{"compound": "silicon (100) surface, 2×1 dimer reconstruction, with one hydrogen atom on each dimer atom", "system": "(benzene)(1,3-cyclohexadiene)ruthenium adsorbed, 1.18 nm² surface unit cell", "method": "transition-state theory on ωB97M-V//r²SCAN+rVV10", "remark": "not checked against measurements", "activation energy for molecular desorption from the Arrhenius equation at 250 °C [eV]": 0.60, "log10 of the first-order rate constant for molecular desorption in s⁻¹ at 150 °C": 10.1, "log10 of the first-order rate constant for molecular desorption in s⁻¹ at 250 °C": 11.5, "log10 of the first-order rate constant for molecular desorption in s⁻¹ at 350 °C": 12.4, "log10 of the first-order rate constant for molecular desorption in s⁻¹ at 450 °C": 13.0}
{"compound": "bare Mo(110)", "system": "tetrakis(dimethylamido)hafnium adsorbed on a full inhibitor layer of butanal (bound by butanal → C4H7O* + ½ H2; 5.9 per nm²), less one molecule per cell,, 1.54 nm² cell", "method": "transition-state theory on optB88-vdW//r²SCAN+rVV10", "remark": "not checked against measurements; with estimated vibrations", "activation energy for molecular desorption from the Arrhenius equation at 250 °C [eV]": 0.83, "log10 of the first-order rate constant for molecular desorption in s⁻¹ at 150 °C": 9.2, "log10 of the first-order rate constant for molecular desorption in s⁻¹ at 250 °C": 11.1, "log10 of the first-order rate constant for molecular desorption in s⁻¹ at 350 °C": 12.4}
{"compound": "clean W(110)", "system": "MoOCl4 adsorbed on a full inhibitor layer of ethanol (bound by EtOH → C2H5O* + ½ H2; 6.7 per nm²), less one molecule per cell,, 1.48 nm² surface unit cell", "method": "transition-state theory on r²SCAN+rVV10", "remark": "not checked against measurements; the inhibitors move aside, over an unknown barrier; the reference layer relaxed to a lower form; with estimated vibrations", "activation energy for molecular desorption from the Arrhenius equation at 400 °C [eV]": 4.62, "log10 of the pre-exponential for desorption of the adsorbed molecule without reaction, in s⁻¹, at 400 °C": 18.0, "log10 of the first-order rate constant for molecular desorption in s⁻¹ at 250 °C": -26.6, "log10 of the first-order rate constant for molecular desorption in s⁻¹ at 400 °C": -16.6, "log10 of the first-order rate constant for molecular desorption in s⁻¹ at 550 °C": -10.3}
{"compound": "bare TiN(100)", "system": "(2,4-dimethylpentadienyl)(ethylcyclopentadienyl)ruthenium adsorbed on a full inhibitor layer of 3-hexyne (bound by hexyne → C6H9* + ½ H2; 2.8 per nm²), 1.78 nm² cell", "method": "transition-state theory on optB88-vdW//r²SCAN+rVV10", "remark": "not checked against measurements; with estimated vibrations", "activation energy for molecular desorption from the Arrhenius equation at 250 °C [eV]": 0.93, "log10 of the first-order rate constant for molecular desorption in s⁻¹ at 150 °C": 7.7, "log10 of the first-order rate constant for molecular desorption in s⁻¹ at 250 °C": 9.9, "log10 of the first-order rate constant for molecular desorption in s⁻¹ at 350 °C": 11.3}
{"compound": "clean Co(0001)", "system": "MoO2Cl2 adsorbed on a full inhibitor layer of ethanol (bound by EtOH → C2H5O* + ½ H2; 5.4 per nm²), 1.47 nm² surface unit cell", "method": "transition-state theory on optB88-vdW//r²SCAN+rVV10", "remark": "not checked against measurements; it binds more strongly between the inhibitors; rates may be too high at low temperature; the adsorbed precursor is ionized, so this holds only at about one per cell; with estimated vibrations", "activation energy for molecular desorption from the Arrhenius equation at 400 °C [eV]": 0.72, "log10 of the first-order rate constant for molecular desorption in s⁻¹ at 250 °C": 9.5, "log10 of the first-order rate constant for molecular desorption in s⁻¹ at 400 °C": 11.0, "log10 of the first-order rate constant for molecular desorption in s⁻¹ at 550 °C": 12.0}
{"compound": "amorphous Si3N4 with 4.3 NH2 and 4.3 NH per nm²", "system": "tetrakis(dimethylamido)titanium adsorbed on a full inhibitor layer of acetic acid (bound by AcOH + NH2* → C2H3O2* + NH3; 4.3 per nm²), less one molecule per cell,, 1.16 nm² cell", "method": "transition-state theory on HSE06-D3(BJ)//r²SCAN+rVV10", "remark": "not checked against measurements; one patch of a glass that a learned potential made; the slab has a lower form; with estimated vibrations", "activation energy for molecular desorption from the Arrhenius equation at 250 °C [eV]": 0.77, "log10 of the first-order rate constant for molecular desorption in s⁻¹ at 150 °C": 9.7, "log10 of the first-order rate constant for molecular desorption in s⁻¹ at 250 °C": 11.5, "log10 of the first-order rate constant for molecular desorption in s⁻¹ at 350 °C": 12.6}
{"compound": "OH-covered Cu2O(100) (5.6 bridging OH per nm²), a model for native Cu oxide", "system": "HfCl4 adsorbed on a full inhibitor layer of aniline (bound by aniline + OH* → C6H6N* + H2O; 4.2 per nm²), 1.43 nm² surface unit cell", "method": "transition-state theory on r²SCAN+rVV10", "remark": "not checked against measurements; the adsorbed precursor has a lower state, perhaps behind a barrier; with estimated vibrations", "activation energy for molecular desorption from the Arrhenius equation at 250 °C [eV]": 0.39, "log10 of the pre-exponential for desorption of the adsorbed molecule without reaction, in s⁻¹, at 250 °C": 16.5, "log10 of the first-order rate constant for molecular desorption in s⁻¹ at 150 °C": 11.8, "log10 of the first-order rate constant for molecular desorption in s⁻¹ at 250 °C": 12.7}
{"compound": "amorphous Al2O3 with 7.2 OH/nm²", "system": "diethylzinc adsorbed, 1.11 nm² surface unit cell", "method": "transition-state theory on rev-vdW-DF2//r²SCAN+rVV10", "remark": "not checked against measurements; one patch of a glass that a learned potential made; the slab has a lower form", "activation energy for molecular desorption from the Arrhenius equation at 250 °C [eV]": 0.76, "log10 of the first-order rate constant for molecular desorption in s⁻¹ at 150 °C": 8.2, "log10 of the first-order rate constant for molecular desorption in s⁻¹ at 250 °C": 10.0, "log10 of the first-order rate constant for molecular desorption in s⁻¹ at 350 °C": 11.1, "log10 of the first-order rate constant for molecular desorption in s⁻¹ at 450 °C": 12.0}
{"compound": "methylated amorphous SiO2 (a model of SiOCH), with 2.8 Si-CH3 and 1.4 OH per nm²", "system": "HfCl4 adsorbed, 1.45 nm² cell", "method": "transition-state theory on r²SCAN+rVV10", "remark": "not checked against measurements; one patch of a glass that a learned potential made; the slab may have a lower form", "activation energy for molecular desorption from the Arrhenius equation at 250 °C [eV]": 0.88, "log10 of the pre-exponential for desorption of the adsorbed molecule without reaction, in s⁻¹, at 250 °C": 16.8, "log10 of the first-order rate constant for molecular desorption in s⁻¹ at 150 °C": 6.3, "log10 of the first-order rate constant for molecular desorption in s⁻¹ at 250 °C": 8.3, "log10 of the first-order rate constant for molecular desorption in s⁻¹ at 350 °C": 9.6, "log10 of the first-order rate constant for molecular desorption in s⁻¹ at 450 °C": 10.6}
{"compound": "bare WC(0001), ending in W", "system": "HfCl4 adsorbed, 0.88 nm² surface unit cell", "method": "transition-state theory on rev-vdW-DF2//r²SCAN+rVV10", "remark": "not checked against measurements; a lower, reacted state exists; the adsorbed molecule has a nearly broken bond", "activation energy for molecular desorption from the Arrhenius equation at 250 °C [eV]": 2.29, "log10 of the first-order rate constant for molecular desorption in s⁻¹ at 150 °C": -9.9, "log10 of the first-order rate constant for molecular desorption in s⁻¹ at 250 °C": -4.7, "log10 of the first-order rate constant for molecular desorption in s⁻¹ at 350 °C": -1.2, "log10 of the first-order rate constant for molecular desorption in s⁻¹ at 450 °C": 1.4}
{"compound": "amorphous HfO2 with 6.7 OH/nm²", "system": "(cyclopentadienyl)tris(dimethylamido)hafnium adsorbed on a full inhibitor layer of iodoethane (bound by EtI → C2H5* + I*; 1.7 per nm²), less one molecule per cell,, 1.19 nm² surface unit cell", "method": "transition-state theory on rev-vdW-DF2//r²SCAN+rVV10", "remark": "not checked against measurements; one patch of a glass that a learned potential made; with estimated vibrations", "activation energy for molecular desorption from the Arrhenius equation at 250 °C [eV]": 1.02, "log10 of the first-order rate constant for molecular desorption in s⁻¹ at 150 °C": 6.9, "log10 of the first-order rate constant for molecular desorption in s⁻¹ at 250 °C": 9.3, "log10 of the first-order rate constant for molecular desorption in s⁻¹ at 350 °C": 10.8}
{"compound": "bare Cu(111)", "system": "bis(ethylcyclopentadienyl)ruthenium adsorbed on a full inhibitor layer of hexafluoroacetylacetone (enol) (bound by Hhfac → C5HO2F6* + ½ H2; 2.7 per nm²), 1.48 nm² cell", "method": "transition-state theory on optB88-vdW//r²SCAN+rVV10", "remark": "not checked against measurements; the inhibitors move aside, over an unknown barrier; with estimated vibrations", "activation energy for molecular desorption from the Arrhenius equation at 250 °C [eV]": 0.67, "log10 of the first-order rate constant for molecular desorption in s⁻¹ at 150 °C": 10.3, "log10 of the first-order rate constant for molecular desorption in s⁻¹ at 250 °C": 11.8, "log10 of the first-order rate constant for molecular desorption in s⁻¹ at 350 °C": 12.8}
{"compound": "bare Ru(0001)", "system": "tetrakis(ethylmethylamido)hafnium adsorbed on a full inhibitor layer of trimethoxy(propyl)silane (bound by Si(nPr)(OMe)3 → SiC6H15O3* + ½ H2; 1.9 per nm²), 1.57 nm² cell", "method": "transition-state theory on optB88-vdW//r²SCAN+rVV10", "remark": "not checked against measurements; with estimated vibrations", "activation energy for molecular desorption from the Arrhenius equation at 250 °C [eV]": 1.04, "log10 of the first-order rate constant for molecular desorption in s⁻¹ at 150 °C": 8.0, "log10 of the first-order rate constant for molecular desorption in s⁻¹ at 250 °C": 10.4, "log10 of the first-order rate constant for molecular desorption in s⁻¹ at 350 °C": 12.0}
{"compound": "amorphous WO3 with an OH density of 4.1 nm⁻², as a model of native W oxide", "system": "tetrakis(dimethylamido)hafnium adsorbed on a full inhibitor layer of bis(dimethylamino)dimethylsilane (bound by SiMe2(NMe2)2 + 2 H* → SiC4H13N* + C2H7N; 2.0 per nm²), 1.46 nm² surface unit cell", "method": "transition-state theory on HSE06-D3(BJ)//r²SCAN+rVV10", "remark": "not checked against measurements; one patch of a glass that a learned potential made; other bonds change too; with estimated vibrations", "activation energy for molecular desorption from the Arrhenius equation at 250 °C [eV]": 0.72, "log10 of the first-order rate constant for molecular desorption in s⁻¹ at 150 °C": 10.5, "log10 of the first-order rate constant for molecular desorption in s⁻¹ at 250 °C": 12.2}
{"compound": "clean Pt(111)", "system": "pyridine adsorbed, 1.07 nm² surface unit cell", "method": "transition-state theory on rev-vdW-DF2//r²SCAN+rVV10", "remark": "this method missed its lab check on desorption; its electronic state is in doubt", "activation energy for molecular desorption from the Arrhenius equation at 250 °C [eV]": 1.56, "log10 of the first-order rate constant for molecular desorption in s⁻¹ at 150 °C": 0.5, "log10 of the first-order rate constant for molecular desorption in s⁻¹ at 250 °C": 4.1, "log10 of the first-order rate constant for molecular desorption in s⁻¹ at 350 °C": 6.5, "log10 of the first-order rate constant for molecular desorption in s⁻¹ at 450 °C": 8.2}
{"compound": "wz-CoO(0001) with 5.7 bridging OH nm⁻², as a model of the native oxide on cobalt", "system": "H2O adsorbed on a full inhibitor layer of acetylacetone (enol) (bound by Hacac + OH* → C5H7O2* + H2O; 2.8 per nm²), 1.40 nm² surface unit cell", "method": "transition-state theory on rev-vdW-DF2//r²SCAN+rVV10", "remark": "r2SCAN+rVV10 missed its lab check on layers' densities and losses; includes a rearrangement of the surface; this method nearly closes the oxide's gap", "activation energy for molecular desorption from the Arrhenius equation at 250 °C [eV]": 1.00, "log10 of the first-order rate constant for molecular desorption in s⁻¹ at 150 °C": 5.3, "log10 of the first-order rate constant for molecular desorption in s⁻¹ at 250 °C": 7.6, "log10 of the first-order rate constant for molecular desorption in s⁻¹ at 350 °C": 9.1, "log10 of the first-order rate constant for molecular desorption in s⁻¹ at 450 °C": 10.2}